Calculated properties

When thermal ALD of Ir on Ir(111) from Ir(C2H4)2(acac), then SiH4 (doses: 10 Pa for 2 s then 100 Pa for 10 s, with 5 s purges, acac: acetylacetonate) is calculated with a mean-field microkinetic model on r2SCAN+rVV10//rev-vdW-DF2 (worse than guessing on published processes) (remark: this model missed its lab check; the model has no sink for the precursor's carbon, so any that stays limits growth; no growth of Ir, with solid Si favoured; that may be false, as this functional puts deposition too far uphill; not yet steady), the net areal density of Ir atoms added per cycle at 100 °C is 0.00 atoms/nm².